Simulation summary

compound  space group  theory  remark  net magnetization [Bohr magnetons per atom]
Ca2ZrS4  Pnma  r2SCAN+rVV10  -  0.00
SrZnNiO3  Pmmn  r2SCAN+U  -  0.00
pyroxene CaNiGe2O6  -  r2SCAN  -  0.00
SrZn2MoN4  P4_12_12  r2SCAN  -  0.00
VAs (vanadium arsenide)  P6_3/mmc  r2SCAN  -  0.00
rutile NiF2  P42/mnm  r2SCAN+U  -  0.00
LuOCl (lutetium oxychloride)  P4/nmm  rev-vdW-DF2  -  0.00
SrMnSi2O6  I4/m  r2SCAN+U  -  0.00
Ba3BiP  Pnma  r2SCAN+rVV10  -  0.00
Ba2NiSeO6  R-3m  r2SCAN+U  -  0.00
ErH2(BH4)  Ibam  r2SCAN+rVV10  4f moments left out  0.00
LiAg2VO4  I4/mmm  r2SCAN  -  0.00
BaClF5  I4/mcm  r2SCAN  -  0.00
HfSn3  C222  r2SCAN  -  0.00
NaCl-type scandium monosulfide  -  r2SCAN+rVV10  -  0.00
Ca3Ga3As4  P21/m  r2SCAN  -  0.00